First-principles data

1. Sc<sub>6</sub>TeO<sub>12</sub> (space group R-3, No. 148), under 8 GPa: PBE0 theoretical smallest direct gap 6.516 eV, median energy of the optical transitions 11.08 eV
2. Cs<sub>2</sub>Sr<sub>2</sub>PAs (space group P4mm, No. 99): DFT (PBEsol) theoretical smallest direct gap 1.228 eV
3. Ga<sub>4</sub>Al<sub>4</sub>TeSe<sub>7</sub> (space group P3m1, No. 156), (0001) in-plane biaxial strain of -0.75%: r2SCAN+D3(BJ) theoretical smallest direct gap 1.505 eV
4. CSe2 (space group P42/mnm), at 1 GPa: HISS theoretical smallest direct gap 3.021 eV